DFT results

the GaAlN2 (11-20) surface in P3m1, trigonal (thickness t = 9.5 Å) was studied in PBEsol, where its ionization energy equals 5.9 eV.
BaSrHfTiO6 in F-43m was studied in PBE (remark: doubtful), where its harmonic mean of the directional hole effective masses equals 1.237 m₀.
Ti8Si7Ge in C2/m, monoclinic was studied in r2SCAN, where its D(E) averaged from about 0.4 eV below to about 0.4 eV above EF equals 0.538 states/eV per atom.
Ga2Al5PAs6 in Cm, monoclinic was studied in PBE, where its crystal density equals 3.859 g/cm^3, its average nearest-neighbour interatomic distance equals 2.456 Å, its unit-cell edge length a equals 13.38 Å, its b-axis lattice constant equals 4.036 Å, its unit-cell parameter c equals 12.09 Å and its lattice parameter β (conventional cell) equals 95.73 deg.
Within PBEsol, rutile-type ruthenium(IV) oxide is found to have a D(E) averaged from about 0.4 eV below to about 0.4 eV above EF of 0.642 states/eV per atom.
A freestanding sheet of Ba4ZrSn3P4Cl4 was studied in PBEsol (remark: doubtful), where its work function Φ equals 3.6 eV.
Substitutional copper on the nickel site (CuNi) in Co2NiSi6 in C2/m, monoclinic (site fraction 1/4) was studied in PBE, where its D(E) averaged from about 0.4 eV below to about 0.4 eV above EF equals 0.230 states/eV per atom.
Within rev-vdW-DF2, a neutral missing selenium atom (VSe) in TaMoS2Se2 in P-6m2, hexagonal (24-site supercell) is found to have a D(E) averaged from about 0.4 eV below to about 0.4 eV above EF of 0.437 states/eV per atom.
CdHgI4 in P-4m2, tetragonal was studied in PBE+D3(BJ), where its calculated band gap equals 1.5 eV.
A neutral missing tantalum atom (VTa) in TaWN2 in Pmm2, orthorhombic (32-atom host supercell, chemical potentials taken from the elemental phases) was studied in r2SCAN, where its formation enthalpy equals -0.4 eV.
Neutral interstitial titanium (Ti_i) in PZT 50/50 in Pm, monoclinic (30-site supercell) was studied in PBEsol (remark: doubtful: the moment doesn't fit the electron count, so bands are partly filled on this k-mesh), where its total spin moment per cell equals 1.5 μ_B and its largest local spin magnetic moment μ_spin equals 0.446 μ_B.
Within PBE, the niobium arsenide (100) surface in I41md, tetragonal (thickness t = 5.2 Å) is found to have a work function Φ of 4.5 eV.